Calculated properties

decomposition of adsorbed Hf(NH)I2 to adsorbed HfI2 and adsorbed NH on Hf/N-terminated HfN(100); rev-vdW-DF2 (remark: the program warned about an electronic state); r(Hf···N) of the scissile bond in the transition structure 3.41 Å; magnitude of the imaginary frequency at the transition state in the rigid-slab approximation 183 cm-1; q_ads(TS), net Bader charge -1.20 e; zero-point vibrational energy correction to the forward reaction barrier -0.03 eV